{"compound": "Nb6WZn", "space_group": "I4/mmm", "system": "neutral W-on-Zn antisite, 32-atom cell, from the pure elements", "method": "HSE06 hybrid DFT", "remark": "doubtful: it includes the strain energy of another functional's geometry", "defect formation energy [eV]": -0.76}
{"compound": "orthorhombic InN₄Sc₂Y", "space_group": "Pmmm", "system": "neutral Sc vacancy, pure-element reservoirs, 32-atom supercell", "method": "DFT (PBEsol)", "remark": "doubtful", "defect formation energy [eV]": 8.75}
{"compound": "trigonal AlGa₂InSe₄", "space_group": "P3m1", "system": "neutral antisite Ga on the In sublattice (next to 1 Ga and 3 Se), pure-element reservoirs, 48-atom supercell", "method": "r²SCAN+rVV10", "remark": "doubtful: it includes the strain energy of another functional's geometry", "defect formation energy [eV]": -0.20}
{"compound": "monoclinic CdMg₃Se₆Zn₂", "space_group": "Cm", "system": "neutral Mg vacancy (site 2 of 3), pure-element reservoirs, 36-atom supercell", "method": "r2SCAN meta-GGA", "defect formation energy [eV]": 5.39}